- HfSe2Br2 in #12: BEEF-vdW average electron effective mass 0.79 m_e
- HfZrTaNb5S12 in #1: GFN1-xTB (tight binding) average electron effective mass 1.99 m_e
- Ca3BAsO3 in #194: PBEsol average electron effective mass 0.26 m_e
- Cs3AuCl2 in I4/mmm: r2SCAN+rVV10 average electron effective mass 0.45 m_e
- Ag2SrI4 in #12: r2SCAN average electron effective mass 0.30 m_e
- KBa2SbO in #123: PBEsol (remark: doubtful: the gap is so narrow that the bands may be inverted) average electron effective mass 0.08 m_e
- Th3Te3H3IBr2 in Cm: r2SCAN+rVV10 (remark: doubtful) average electron effective mass 2.52 m_e
- RbAuSeSO8 in #1: r2SCAN+D4 (remark: doubtful) average electron effective mass 4.08 m_e